{"formula": "Mn3Pd5 (2 2 1) surface", "sg": "Cmmm", "case": "top layer Mn3Pd5, then Mn3Pd5", "xc": "r2SCAN", "surface energy [J/m²]": 1.6}